crystal  space group  system  functional  result
orthorhombic Sc3Pd4Ge4  Immm, No. 71  spin-orbit: if heavy  r2SCAN  resistivity at 300 K of a square wire 8 nm wide in r2SCAN, with any correction for spin-orbit coupling 64.6 μΩ cm
orthorhombic ScZr2N3  Immm, No. 71  -  r2SCAN  resistivity at 300 K of a square wire 8 nm wide in r2SCAN, with any correction for spin-orbit coupling 20.2 μΩ cm; Drude lifetime of the electrons at 300 K in r2SCAN, with any correction for spin-orbit coupling 7.8 fs; phonon-limited resistivity at 77 K by Ziman's formula 0.82 μΩ cm; plasma energy in r2SCAN, with any correction for spin-orbit coupling 6.94 eV; rise of the phonon-limited resistivity with temperature at 300 K in r2SCAN, with any correction for spin-orbit coupling 0.462 % per K; ratio of the highest to the lowest resistivity by direction in r2SCAN, with any correction for spin-orbit coupling 1.42
trigonal CaY2S3  P-3m1, No. 164  -  r2SCAN  resistivity at 300 K of a square wire 8 nm wide in r2SCAN, with any correction for spin-orbit coupling 54.2 μΩ cm; Drude lifetime of the electrons at 300 K in r2SCAN, with any correction for spin-orbit coupling 8.2 fs; phonon-limited resistivity at 77 K by Ziman's formula 7.78 μΩ cm; plasma energy in r2SCAN, with any correction for spin-orbit coupling 3.50 eV; rise of the phonon-limited resistivity with temperature at 300 K in r2SCAN, with any correction for spin-orbit coupling 0.364 % per K; ratio of the highest to the lowest resistivity by direction in r2SCAN, with any correction for spin-orbit coupling 4.17
Zr8Al  I4/mmm  -  r2SCAN  resistivity at 300 K of a square wire 8 nm wide in r2SCAN, with any correction for spin-orbit coupling 111.1 μΩ cm; Drude lifetime of the electrons at 300 K in r2SCAN, with any correction for spin-orbit coupling 5.3 fs; phonon-limited resistivity at 77 K by Ziman's formula 17.61 μΩ cm; plasma energy in r2SCAN, with any correction for spin-orbit coupling 3.08 eV; rise of the phonon-limited resistivity with temperature at 300 K in r2SCAN, with any correction for spin-orbit coupling 0.351 % per K; ratio of the highest to the lowest resistivity by direction in r2SCAN, with any correction for spin-orbit coupling 1.10
tetragonal ZrCd  P4/nmm, No. 129  -  r2SCAN  resistivity at 300 K of a square wire 8 nm wide in r2SCAN, with any correction for spin-orbit coupling 34.8 μΩ cm; Drude lifetime of the electrons at 300 K in r2SCAN, with any correction for spin-orbit coupling 8.1 fs; phonon-limited resistivity at 77 K by Ziman's formula 5.12 μΩ cm; plasma energy in r2SCAN, with any correction for spin-orbit coupling 4.61 eV; rise of the phonon-limited resistivity with temperature at 300 K in r2SCAN, with any correction for spin-orbit coupling 0.352 % per K; ratio of the highest to the lowest resistivity by direction in r2SCAN, with any correction for spin-orbit coupling 1.50
orthorhombic Nb6Mo5Ru  Immm, No. 71  -  r2SCAN  resistivity at 300 K of a square wire 8 nm wide in r2SCAN, with any correction for spin-orbit coupling 16.0 μΩ cm; Drude lifetime of the electrons at 300 K in r2SCAN, with any correction for spin-orbit coupling 15.4 fs; phonon-limited resistivity at 77 K by Ziman's formula in r2SCAN, with any correction for spin-orbit coupling 0.86 μΩ cm; plasma energy in r2SCAN, with any correction for spin-orbit coupling 6.50 eV; rise of the phonon-limited resistivity with temperature at 300 K in r2SCAN, with any correction for spin-orbit coupling 0.379 % per K; ratio of the highest to the lowest resistivity by direction in r2SCAN, with any correction for spin-orbit coupling 1.19
trigonal ZrAl4C4  P-3m1, No. 164  -  r2SCAN  resistivity at 300 K of a square wire 8 nm wide in r2SCAN, with any correction for spin-orbit coupling 98.8 μΩ cm; Drude lifetime of the electrons at 300 K in r2SCAN, with any correction for spin-orbit coupling 16.4 fs; phonon-limited resistivity at 77 K by Ziman's formula in r2SCAN, with any correction for spin-orbit coupling 6.65 μΩ cm; plasma energy in r2SCAN, with any correction for spin-orbit coupling 1.77 eV; rise of the phonon-limited resistivity with temperature at 300 K 0.476 % per K; ratio of the highest to the lowest resistivity by direction in r2SCAN, with any correction for spin-orbit coupling 20.77
orthorhombic YMoC2  Pnma, No. 62  -  r2SCAN  resistivity at 300 K of a square wire 8 nm wide in r2SCAN, with any correction for spin-orbit coupling 55.3 μΩ cm; Drude lifetime of the electrons at 300 K in r2SCAN, with any correction for spin-orbit coupling 9.6 fs; phonon-limited resistivity at 77 K by Ziman's formula in r2SCAN, with any correction for spin-orbit coupling 3.74 μΩ cm; plasma energy in r2SCAN, with any correction for spin-orbit coupling 3.22 eV; rise of the phonon-limited resistivity with temperature at 300 K in r2SCAN, with any correction for spin-orbit coupling 0.468 % per K; ratio of the highest to the lowest resistivity by direction in r2SCAN, with any correction for spin-orbit coupling 2.00
hexagonal Sc5Ge3  P63/mcm, No. 193  -  r2SCAN  resistivity at 300 K of a square wire 8 nm wide in r2SCAN, with any correction for spin-orbit coupling 111.2 μΩ cm; Drude lifetime of the electrons at 300 K 19.4 fs; phonon-limited resistivity at 77 K by Ziman's formula in r2SCAN, with any correction for spin-orbit coupling 11.21 μΩ cm; plasma energy in r2SCAN 1.71 eV; rise of the phonon-limited resistivity with temperature at 300 K in r2SCAN, with any correction for spin-orbit coupling 0.376 % per K; ratio of the highest to the lowest resistivity by direction in r2SCAN, with any correction for spin-orbit coupling 1.03
σ-Nb2Al  -  -  r2SCAN  resistivity at 300 K of a square wire 8 nm wide in r2SCAN, with any correction for spin-orbit coupling 143.1 μΩ cm; Drude lifetime of the electrons at 300 K in r2SCAN, with any correction for spin-orbit coupling 8.1 fs; phonon-limited resistivity at 77 K by Ziman's formula in r2SCAN, with any correction for spin-orbit coupling 16.96 μΩ cm; plasma energy in r2SCAN, with any correction for spin-orbit coupling 2.22 eV; rise of the phonon-limited resistivity with temperature at 300 K 0.369 % per K; ratio of the highest to the lowest resistivity by direction in r2SCAN, with any correction for spin-orbit coupling 1.05
D019 MoRh3  -  -  r2SCAN  resistivity at 300 K of a square wire 8 nm wide in r2SCAN, with any correction for spin-orbit coupling 26.8 μΩ cm; Drude lifetime of the electrons at 300 K in r2SCAN, with any correction for spin-orbit coupling 10.3 fs; phonon-limited resistivity at 77 K by Ziman's formula in r2SCAN, with any correction for spin-orbit coupling 2.42 μΩ cm; plasma energy in r2SCAN, with any correction for spin-orbit coupling 4.92 eV; rise of the phonon-limited resistivity with temperature at 300 K in r2SCAN, with any correction for spin-orbit coupling 0.374 % per K; ratio of the highest to the lowest resistivity by direction in r2SCAN, with any correction for spin-orbit coupling 1.02
NaCl-type scandium monoselenide  -  -  r2SCAN  resistivity at 300 K of a square wire 8 nm wide in r2SCAN, with any correction for spin-orbit coupling 62.6 μΩ cm; Drude lifetime of the electrons at 300 K 2.43 fs; phonon-limited resistivity at 77 K by Ziman's formula in r2SCAN, with any correction for spin-orbit coupling 11.58 μΩ cm; plasma energy in r2SCAN 6.01 eV; rise of the phonon-limited resistivity with temperature at 300 K in r2SCAN, with any correction for spin-orbit coupling 0.345 % per K; ratio of the highest to the lowest resistivity by direction in r2SCAN, with any correction for spin-orbit coupling 1.00